Computed values

beta-gallium oxide, C<sub>Ga</sub> defect, carbon shifted off the tetrahedral gallium site on relaxation, defects of charge +1 at 1 × 10²⁰ cm⁻³, scattering by free electrons and holes ignored; r2SCAN + T-matrix and Boltzmann transport (remark: this method missed its lab check on dopants that give free carriers; the defect's scattering is probably a little low; the longest shear waves are probably too slow); mean phonon-defect scattering rate at 1 THz (force-constant perturbation only) 0.77 ns⁻¹
wurtzite zinc oxide, As<sub>O</sub> defect, charge-neutral paramagnetic centers with 1 unpaired electron, N<sub>def</sub> = 1×10^20 cm^-3; r2SCAN + T-matrix and Boltzmann transport (remark: this method missed its lab check; leaves out scattering by the defect's spin or reorientation; the longest shear waves are probably too slow); mean phonon-defect scattering rate at 0.5 THz (force-constant perturbation only) 0.29 ns⁻¹; mean phonon-defect scattering rate at 1 THz (force-constant perturbation only) 4.9 ns⁻¹
zincblende gallium antimonide (F-43m, no. 216), In<sub>Ga</sub> defect, charge state 0, 1×10²⁰ defects per cm³; r2SCAN + T-matrix and Boltzmann transport (remark: this method missed its lab check); mean phonon-defect scattering rate at 0.5 THz (force-constant perturbation only) 0.0069 ns⁻¹; mean phonon-defect scattering rate at 1 THz (force-constant perturbation only) 0.20 ns⁻¹; mean phonon-defect scattering rate at 1.5 THz (force-constant perturbation only) 9.3 ns⁻¹; mean phonon-defect scattering rate at 2 THz (force-constant perturbation only) 11 ns⁻¹; mean phonon-defect scattering rate at 3 THz (force-constant perturbation only) 0.31 ns⁻¹
α-germanium, Zr<sub>Ge</sub> defect, charge state 0, optimized geometry with off-center Zr, 1E20 defects/cc; r2SCAN + T-matrix and Boltzmann transport (remark: this method missed its lab check); mean phonon-defect scattering rate at 0.5 THz (force-constant perturbation only) 0.14 ns⁻¹; mean phonon-defect scattering rate at 1 THz (force-constant perturbation only) 3.0 ns⁻¹; mean phonon-defect scattering rate at 1.5 THz (force-constant perturbation only) 38 ns⁻¹; mean phonon-defect scattering rate at 2 THz (force-constant perturbation only) 120 ns⁻¹; mean phonon-defect scattering rate at 3 THz (force-constant perturbation only) 68 ns⁻¹; mean phonon-defect scattering rate at 4 THz (force-constant perturbation only) 43 ns⁻¹